C17H13F3O2S (P-1); r2SCAN+rVV10; S-site Vzz -24.1 ×10²¹ V/m²; EFG asymmetry (S) 0.79; unsigned quadrupole coupling constant (QCC) of S 40.4 MHz; highest nuclear quadrupole resonance frequency of sulfur 22.2 MHz
Fe3Pt (I4/mmm); DFT-r2SCAN; electronic density of states at the Fermi level N(EF) 0.51 per eV per atom
TcOF3 (P2_12_12_1); DFT-r2SCAN; first-neighbor distance r(Tc–O) 1.81 Å; first-neighbor distance r(Tc–F) 1.84 Å
Sc3AuAl2 (P4/mmm); DFT-r2SCAN; elastic modulus c11 113 GPa; elastic modulus c12 88.4 GPa; elastic modulus c13 74.5 GPa; elastic modulus c33 116 GPa; elastic modulus c44 72.3 GPa; elastic modulus c66 71.3 GPa
C11H13Br2N3Ni (P-1); DFT-HSE06; calculated Eg 3.72 eV
YNi4Sn2 (I4/mcm); DFT-r2SCAN; atomic volume 16.0 Å3/atom
Sr2Pt (Fm-3m); DFT-r2SCAN; atomic volume 33.1 Å3/atom
La8Sn3Bi3 (C2); r2SCAN+rVV10; K0 52 GPa
Cu3Mo4O12 (R-3); r2SCAN+U; hole effective mass in the ab plane 1.8 m₀; hole mass parallel to the c-axis 0.32 m₀
Y4RhAg3 (P4/mmm); DFT-r2SCAN; ΔEf -0.45 eV per atom
La3Cu2In9 (Immm); DFT-r2SCAN; elastic modulus c11 112 GPa; elastic modulus c12 55.6 GPa; elastic modulus c13 37.3 GPa; elastic modulus c22 84.8 GPa; elastic modulus c23 40.1 GPa; elastic modulus c33 104 GPa
Y2Bi2O7 (P2_1); DFT-r2SCAN; first-neighbor distance r(Bi–O) 2.05 Å; first-neighbor distance r(Y–O) 2.16 Å
Sr3RhCu3 (C2/m); DFT-r2SCAN; first-neighbor distance r(Rh–Cu) 2.48 Å; dNN(Cu–Cu) 2.50 Å; first-neighbor distance r(Sr–Cu) 2.95 Å; first-neighbor distance r(Sr–Rh) 3.06 Å
KLiRhF5 (C2/c); DFT-r2SCAN; average Bader charge of K 0.91 e; average Bader charge of Li 0.92 e; average Bader charge of Rh 1.69 e; average Bader charge of F -0.70 e
HfRh4Zn2Ga (P4/mmm); DFT-r2SCAN; average Bader charge of Hf 1.75 e; average Bader charge of Rh -0.77 e; average Bader charge of Zn 0.37 e; average Bader charge of Ga 0.58 e
Mg8Ag2Sn (Imm2); DFT-r2SCAN; electronic density of states at the Fermi level N(EF) 0.31 per eV per atom
ScMg2Ni (I4/mmm); DFT-r2SCAN; lightness (L*) 77; CIELAB a* (+ red, − green) 0.00; b* (CIELAB color) 1; CIELAB chroma C* 1
C12H13NO2 (P2_1); r2SCAN+rVV10; shear modulus μ 5.2 GPa; elastic modulus (E) 13.2 GPa; Poisson ratio (ν) 0.28; crystallographic density Dx 1.35 g/cc; bulk modulus 9.7 GPa; universal elastic anisotropy (AU) 0.49
Li4FeTaO6 (C2); r2SCAN+U shifted to the HSE06 gap; refractive index along c* at a wavelength of 589 nm 1.96; real part of the refractive index at 589 nm with the electric field 3° off the b axis 2.05; index of refraction at 3° to the a-axis for a wavelength of 589 nm 2.06
MgRh3Al2 (P4/mmm); DFT-r2SCAN; mean Bader atomic volume of magnesium 5.0 Å3; mean Bader atomic volume of rhodium 22.2 Å3; mean Bader atomic volume of aluminum 5.1 Å3
LaMgNi8B2 (P6/mmm); DFT-r2SCAN; width of the hyperbolic frequency range 0.00 eV; average imaginary part of the interband relative permittivity (800–2500 nm) 49
Ta4Co4Si7 (I4/mmm); DFT-r2SCAN; atomic volume 12.8 Å3/atom
Sr4HgTl3 (I4/mmm); DFT-r2SCAN; mean Bader atomic volume of strontium 21.9 Å3; mean Bader atomic volume of mercury 41.7 Å3; mean Bader atomic volume of thallium 45.1 Å3
LaY6Al2 (C2/m); DFT-r2SCAN; average Bader charge of La 0.76 e; average Bader charge of Y 0.58 e; average Bader charge of Al -2.13 e
YNiPd (Imma); DFT-r2SCAN; mean Bader atomic volume of yttrium 15.1 Å3; mean Bader atomic volume of nickel 15.5 Å3; mean Bader atomic volume of palladium 20.1 Å3
Sr(N3)F (P21/m); DFT-r2SCAN; electron effective mass at 19° from the a axis 0.83 m₀; electron effective mass along the b axis 2.0 m₀; electron effective mass at 19° from c* 2.6 m₀
VNi9Ge2 (P4/mmm); DFT-r2SCAN; bare conduction-electron plasma energy Ep 2.05 eV; smallest principal Drude plasma energy ħω_p 1.45 eV; energy of the lowest plasmon mode 17.51 eV; Q_LSP (−ε′/ε″) at 633 nm 0.35; solar-weighted absorptance of an optically thick sample 33 %; light transmittance τv of a 10 nm layer 15 %
VAs2O7 (P2_1); r2SCAN+U; O 2p electron count per atom (filled states) 4.9; O 2p-band center vs. VBM (occupied states) -3.41 eV
Sc2MnC3 (Pbam); DFT-r2SCAN; dNN(C–C) 1.43 Å; first-neighbor distance r(Mn–C) 2.02 Å; first-neighbor distance r(Sc–C) 2.20 Å
ordered ZnGeAs0.5P1.5 (C2); DFT-r2SCAN; hole effective mass at 26° from the normal to the bc plane 0.32 m₀; b-axis hole effective mass 0.38 m₀; valence-band hole effective mass at an angle of 26° to c 0.41 m₀
Y2TiIr3Si4 (P-4m2); DFT-r2SCAN; atomic volume 17.1 Å3/atom
CrPd6Pt (P4/mmm); DFT-r2SCAN; density of states at the Fermi level with spin-orbit coupling 1.46 per eV per atom